Sr$_{2}$NiP$_{2}$O$_{8}$ (space group P2$_{1}$/c)
functional: r2SCAN+U shifted to the HSE06 gap
index of refraction along b at a wavelength of 589 nm: 1.66
refractive index for 589 nm light polarised at an angle of 40° to the a-axis: 1.66
n at 589 nm along the indicatrix axis 47° from the crystallographic c axis: 1.67

VP3O9 (space group Cc)
functional: r2SCAN+U shifted to the HSE06 gap
index of refraction along b at a wavelength of 589 nm: 1.64
refractive index n$_{c}$ at 589 nm: 1.66
index of refraction for 589 nm light polarized perpendicular to the bc-plane: 1.66

TaTiLaO$_{6}$ (space group Pna2$_{1}$)
functional: r2SCAN shifted to the HSE06 gap
refractive index for 589 nm light polarised parallel to the a-axis: 2.21
index of refraction along b at a wavelength of 589 nm: 2.21
refractive index n$_{c}$ at 589 nm: 2.31

Li$_{2}$CaC$_{2}$O$_{6}$ (space group R$\bar{3}$)
functional: r2SCAN+rVV10 shifted to the HSE06 gap
n$_{o}$(589 nm): 1.67
refractive index n$_{c}$ at 589 nm: 1.51

Co$_{3}$K$_{8}$O$_{8}$ (space group C2/m)
functional: r2SCAN+U shifted to the HSE06 gap
index of refraction along b at a wavelength of 589 nm: 1.62
refractive index for 589 nm light polarised at an angle of 35° to the a-axis: 1.77
n at 589 nm along the indicatrix axis 18° from the crystallographic c axis: 1.85

YTb$_{3}$K$_{4}$S$_{8}$ (space group R$\bar{3}$m)
functional: r2SCAN+rVV10 shifted to the HSE06 gap
n$_{o}$(589 nm): 2.30
refractive index n$_{c}$ at 589 nm: 2.17

Ag2SeS3 (space group Cc)
functional: r2SCAN shifted to the HSE06 gap
refractive index at 589 nm nearly normal to the ab plane: 2.71
index of refraction along b at a wavelength of 589 nm: 3.14
refractive index for 589 nm light polarised at an angle of 4° to the a-axis: 3.20

C$_{22}$H$_{20}$Br$_{2}$N$_{4}$O$_{6}$S$_{2}$ (space group P$\bar{1}$)
functional: r2SCAN+rVV10 shifted to the HSE06 gap
refractive index for 589 nm light polarised at an angle of 46° to the a-axis: 1.56
refractive index at 589 nm in a direction 10° from the b axis: 1.91
n at 589 nm along the indicatrix axis 29° from the crystallographic c axis: 2.37

Pb$_{3}$SrSe$_{4}$ (space group I4/mmm)
functional: r2SCAN shifted to the HSE06 gap+SOC
n$_{o}$(589 nm): 4.72
refractive index n$_{c}$ at 589 nm: 4.33

PbGa12O19 (space group P63/mmc)
functional: r2SCAN shifted to the HSE06 gap
n$_{o}$(589 nm): 2.00
refractive index n$_{c}$ at 589 nm: 1.98

IrPdSrO$_{6}$ (space group P$\bar{3}$1c)
functional: r2SCAN shifted to the HSE06 gap
n$_{o}$(589 nm): 3.28
refractive index n$_{c}$ at 589 nm: 2.62

Rb$_{2}$IClF$_{6}$ (space group P1)
functional: r2SCAN shifted to the HSE06 gap+SOC
refractive index for 589 nm light polarised at an angle of 25° to the a-axis: 1.60
n at 589 nm along the indicatrix axis 27° from the crystallographic c axis: 1.64
refractive index at 589 nm in a direction 45° from the b axis: 1.70

perovskite thulium cobaltite
functional: r2SCAN+U shifted to the HSE06 gap
refractive index for 589 nm light polarised parallel to the a-axis: 2.48
index of refraction along b at a wavelength of 589 nm: 2.42
refractive index n$_{c}$ at 589 nm: 2.42

SnBaPoO$_{6}$ (space group P312)
functional: r2SCAN shifted to the HSE06 gap
n$_{o}$(589 nm): 1.98
refractive index n$_{c}$ at 589 nm: 1.92

RbCdInF6 (space group Imma)
functional: r2SCAN shifted to the HSE06 gap
refractive index for 589 nm light polarised parallel to the a-axis: 1.43
index of refraction along b at a wavelength of 589 nm: 1.42
refractive index n$_{c}$ at 589 nm: 1.43

MgY$_{4}$S$_{7}$ (space group Cm)
functional: r2SCAN shifted to the HSE06 gap
n at 589 nm along the indicatrix axis 28° from the crystallographic c axis: 2.57
refractive index for 589 nm light polarised at an angle of 13° to the a-axis: 2.62
index of refraction along b at a wavelength of 589 nm: 2.67

NpBiAgS$_{4}$ (space group Imma)
functional: r2SCAN+rVV10 shifted to the HSE06 gap
refractive index for 589 nm light polarised parallel to the a-axis: 3.00
index of refraction along b at a wavelength of 589 nm: 3.12
refractive index n$_{c}$ at 589 nm: 3.05

CdTlBr$_{3}$ (space group Pnma)
functional: r2SCAN+rVV10 shifted to the HSE06 gap
refractive index for 589 nm light polarised parallel to the a-axis: 2.23
index of refraction along b at a wavelength of 589 nm: 2.23
refractive index n$_{c}$ at 589 nm: 2.24

GaH$_{2}$Cl$_{3}$ (space group Cmcm)
functional: r2SCAN+rVV10 shifted to the HSE06 gap
refractive index for 589 nm light polarised parallel to the a-axis: 1.73
index of refraction along b at a wavelength of 589 nm: 1.69
refractive index n$_{c}$ at 589 nm: 1.75

disodium trisilicate (Na$_{2}$Si$_{3}$O$_{7}$) (space group C2/c)
functional: r2SCAN shifted to the HSE06 gap
n at 589 nm along the indicatrix axis 20° from the crystallographic c axis: 1.62
refractive index for 589 nm light polarised at an angle of 33° to the a-axis: 1.63
index of refraction along b at a wavelength of 589 nm: 1.64

ordered K$_{1.5}$Na$_{0.5}$TlCl$_{3}$ (space group C2/m)
functional: r2SCAN+rVV10 shifted to the HSE06 gap
refractive index at 589 nm nearly normal to the ab plane: 1.78
index of refraction along b at a wavelength of 589 nm: 1.79
refractive index for 589 nm light polarised at an angle of 7° to the a-axis: 1.79

EuFe4Cm3O12 (space group Pm)
functional: r2SCAN+U shifted to the HSE06 gap
refractive index at 589 nm in a direction 4° from the b axis: 2.43
n at 589 nm along the indicatrix axis 28° from the crystallographic c axis: 2.46
refractive index for 589 nm light polarised at an angle of 28° to the a-axis: 2.49

MgNa$_{2}$Po$_{2}$ (space group Ibam)
functional: r2SCAN+rVV10 shifted to the HSE06 gap
refractive index for 589 nm light polarised parallel to the a-axis: 2.84
index of refraction along b at a wavelength of 589 nm: 2.79
refractive index n$_{c}$ at 589 nm: 2.81

copper dithiocyanate (Cu(SCN)$_{2}$) (space group P$\bar{1}$)
functional: r2SCAN+rVV10 shifted to the HSE06 gap
n at 589 nm along the indicatrix axis 45° from the crystallographic c axis: 1.81
n at 589 nm along the indicatrix axis 46° from the crystallographic c axis: 2.16
refractive index at 589 nm in a direction 6° from the b axis: 3.79

C$_{14}$H$_{18}$N$_{4}$O$_{3}$ (space group P$\bar{1}$)
functional: r2SCAN+rVV10 shifted to the HSE06 gap
refractive index for 589 nm light polarised at an angle of 22° to the a-axis: 1.61
n at 589 nm along the indicatrix axis 6° from the crystallographic c axis: 1.74
refractive index at 589 nm in a direction 24° from the b axis: 1.91

AgCa$_{2}$F$_{6}$ (space group P4$_{2}$/mnm)
functional: r2SCAN shifted to the HSE06 gap
n$_{o}$(589 nm): 1.56
refractive index n$_{c}$ at 589 nm: 1.54

InMg$_{2}$AgS$_{4}$ (space group Cm)
functional: r2SCAN shifted to the HSE06 gap
index of refraction along b at a wavelength of 589 nm: 2.28
n(589 nm) nearly ⊥ bc: 2.36
n at 589 nm along the indicatrix axis 4° from the crystallographic c axis: 2.42

PaY$_{2}$Na$_{2}$S$_{6}$ (space group C2/m)
functional: r2SCAN+rVV10 shifted to the HSE06 gap
refractive index at 589 nm nearly normal to the ab plane: 2.16
refractive index for 589 nm light polarised at an angle of 5° to the a-axis: 2.64
index of refraction along b at a wavelength of 589 nm: 2.66

Ce$_{2}$OBr$_{3}$ (space group C2/m)
functional: r2SCAN+rVV10 shifted to the HSE06 gap
index of refraction along b at a wavelength of 589 nm: 1.73
n at 589 nm along the indicatrix axis 14° from the crystallographic c axis: 2.09
refractive index for 589 nm light polarised at an angle of 14° to the a-axis: 2.21

BiCrPaO5 (space group C2/c)
functional: r2SCAN+U shifted to the HSE06 gap
n(589 nm) nearly ⊥ bc: 1.75
n at 589 nm along the indicatrix axis 4° from the crystallographic c axis: 1.90
index of refraction along b at a wavelength of 589 nm: 2.42

HoNaS$_{2}$ (space group R$\bar{3}$m)
functional: r2SCAN shifted to the HSE06 gap
n$_{o}$(589 nm): 2.35
refractive index n$_{c}$ at 589 nm: 2.21

VTi$_{2}$O$_{5}$ (space group C2/c)
functional: r2SCAN+U shifted to the HSE06 gap
refractive index at 589 nm in a direction 6° from the b axis: 1.81
n(589 nm) nearly ⊥ bc: 2.52
n at 589 nm along the indicatrix axis 10° from the crystallographic c axis: 2.36